Calculated properties

* Zn2TeSe (P-4m2), -0.5% biaxial strain parallel to (100): HSE06@PBE computed lowest direct bandgap 1.698 eV; vs expt.: unstrained ZnSe0.5Te0.5 (alloy, F-43m): band gap 2.3 eV
* cubic BaZrO3 (Pm-3m), +4.5% (001) biaxial strain, out-of-plane dimension fixed: AM05 computed lowest direct bandgap 3.083 eV; vs expt.: unstrained BaZrO3 (cubic perovskite, Pm-3m): smallest direct gap 5.3 eV (Gamma-Gamma)
* LuYSc2O6 (R32), in the LaYSc2O6 lattice: HSE06 computed lowest direct bandgap 4.985 eV
* Al2PAs (F-43m): LDA computed lowest direct bandgap 1.310 eV